Computed values

Q: What does RPBE//r²SCAN+rVV10 give for the reaction H* + H* → H2(g) (recombinative desorption) at neighbouring atoms of two dimers in one row (Si-H and Si-H) on H-terminated Si(001)-(2×1) under −1.5% in-plane strain (2.29 nm² surface cell) (remark: r2SCAN+rVV10 missed its lab check on barriers)?
A: The forward activation energy is 2.12 eV, the Ea,rev (from adsorbed products) is -0.01 eV and the overall energy barrier including desorption (largest rise from any state to a later one) is 2.13 eV.

Task: estimate the r²SCAN+rVV10 result for the reaction O-H* + Ru(tmm)(CO)3 → O-Ru(CO)3(tmm·H)* (Ru(tmm)(CO)3 = tricarbonyl(trimethylenemethane)ruthenium) on dehydrated amorphous SiO2 with 1.4 free OH groups per nm² and strained, exposed Si atoms (1.45 nm² supercell) (remark: this method missed its lab check on barriers; a lower path may exist; one patch of a glass that a learned potential made; the saddle covers only part of the step; the saddle may be that of another motion; the slab has a lower form).
Answer: activation barrier from the adsorbed state 0.92 eV and apparent activation energy relative to the separated reactants 0.21 eV

Q: What does RPBE//r²SCAN+rVV10 give for the reaction Si3H8(g) → SiH(SiH3)2* + H* (dissociative adsorption) at the two atoms of one dimer (bare Ge and bare Ge) on clean Si(001)-(2×1) surface (2.36 nm² surface cell) (remark: r2SCAN+rVV10 missed its lab check on barriers)?
A: The activation energy from the adsorbed state is 0.47 eV, the TS energy vs. separated reactants is 0.68 eV, the backward reaction barrier is 1.47 eV and the overall barrier height, largest energy difference between any state and a later, higher one is 0.68 eV.